a mean-field microkinetic model on RPBE//rev-vdW-DF2 (worse than guessing on published processes) gives thermal ALD Ni from the aminoalkoxide Ni(dmap)2 with subsequent H2O exposures on Ni(111) (doses: 10 Pa for 2 s then 100 Pa for 10 s, with 5 s purges, dmap: 1-dimethylamino-2-propoxide) (remark: this model missed its lab check; the model has no sink for the precursor's carbon, so any that stays limits growth; no growth of Ni; that may be false, as this functional puts deposition too far uphill) a net Ni GPC at 100 °C of 0.00 atoms/nm², a net Ni GPC at 200 °C of 0.00 atoms/nm², a net Ni GPC at 300 °C of 0.00 atoms/nm² and a net Ni GPC at 400 °C of 0.00 atoms/nm².
a mean-field microkinetic model on rev-vdW-DF2 (worse than guessing on published processes) predicts that thermal ALD of NiSi on Ni/Si-terminated NiSi(010) (axes b < a < c) from Ni(EtCp)2, then SiHCl3, then H2 (doses: 10 Pa for 2 s then 100 Pa for 10 s then 100 Pa for 10 s, with 5 s purges) (remark: this model missed its lab check; growth from the precursor alone may be false; the model has no sink for the precursor's carbon, so any that stays limits growth; some by-products' volatility is assumed; saturation is unsure, as dense layers rebuild the surface; no growth of NiSi; that may be false, as this functional puts deposition too far uphill) has a net Ni GPC at 100 °C of 0.012 atoms/nm² and a net Si GPC at 100 °C of 0.0061 atoms/nm².